- In₃GaBr₃ (space group Pm3̄m), point defect Sn_{Ga}, 1 in every 4 substituted: SevenNet-0 (machine-learned potential) substitutional energy -0.45 eV
- shandite-type Rh₃Pb₂Se₂, point defect As_{Pb} (6-fold site), 1 in every 8 substituted: DFT (PBEsol) substitutional energy 0.55 eV
- Hf₃ZrS₅Se₃ (space group Pm), point defect Cl_{S} (site 3 of 5), 1 in every 10 substituted: PBE+D3(BJ) substitutional energy -0.13 eV
- Ge2SiC (space group P-4m2), Al substituting for Ge, 1 in 16: SevenNet-0 (machine-learned potential) (remark: doubtful: it relaxed to a cell whose proportions differ from the given one's by over 8%) substitutional energy -0.68 eV